rev-vdW-DF2 gives atomic N adsorbed on Rh(111) precovered with 1.9 (EtCp) per nm² (1.57 nm² cell) (remark: this method missed its lab check on clean surfaces) a formation energy relative to NH3(g) and H2(g) of 0.40 eV.
optB88-vdW//rev-vdW-DF2 predicts that CH2CH2I on CO/Ir(111) at a precoverage of 7.8 CO/nm² (surface cell area 1.03 nm²) (remark: the same calculation in rev-vdW-DF2 missed its lab check on clean surfaces; the layer rearranges into a higher form than its reference, and a lower one may exist) has a formation energy referenced to gas-phase CH4, HI and H2 of 1.46 eV and a ΔΔE_ads vs. clean surface (positive = weaker binding) of 1.06 eV.
optB88-vdW//rev-vdW-DF2 gives C atom adsorbed on Mo(110) at a Br precoverage of 6.2 nm⁻² (surface cell area 1.12 nm²) (remark: the same calculation in rev-vdW-DF2 missed its lab check on clean surfaces) a formation energy relative to CH4(g) and H2(g) of 1.04 eV and a ΔΔE_ads vs. clean surface (positive = weaker binding) of 0.12 eV.
r2SCAN+rVV10//rev-vdW-DF2 predicts that Ti(cyclo[CCHCHCHCH])Cl3 adsorbed on Si/Ti-terminated C54-TiSi2(131) (axes a < b < c) (remark: the same calculation in rev-vdW-DF2 missed its lab check; an adsorbate's ring lies on the surface, and has nearly left its metal; close to its periodic image, so may depend on the cell's size; some starts fell apart, so it may be short-lived) has a formation energy w.r.t. Ti(s) + CH4(g) + HCl(g) + H2(g) of -1.15 eV.
rev-vdW-DF2 predicts that NH2 on C2H5/Ru(0001) at a precoverage of 5.9 C2H5/nm² (surface cell area 1.02 nm²) (remark: this method missed its lab check on clean surfaces) has a formation energy relative to NH3(g) and H2(g) of -0.04 eV and a ΔΔE_ads vs. clean surface (positive = weaker binding) of 0.71 eV.
rev-vdW-DF2 gives ring fragment cyclo[C(CHCH)CCCHCH] adsorbed on the Al-terminated NiAl(100) facet (remark: this method missed its lab check) a formation energy relative to CH4(g) and H2(g) of 6.71 eV.